DFT results

Calculations on 6.25 cat.% Sc-doped tetragonal HfO2 (P42/nmc) with 1.56% compensating plus 3.12% uncompensated vacancies on the O sites (fully relaxed, single Hf30Sc2O61 SQS) with r2SCAN+rVV10 (remark: the tetragonal cell is distorted, and is tetragonal only on average) yield a density of 10.136 g/cm³ and an effective polar phonon frequency of 267 cm-1.

Calculations on solid W(acac)(OMe)3O (molecular crystal, space group P21/c, 4 formula units per primitive cell) with rev-vdW-DF2 yield a density of 2.237 g/cm³, a lattice constant along the unique axis of 11.958 Å and a lowest optical phonon wavenumber at Γ of 18 cm-1.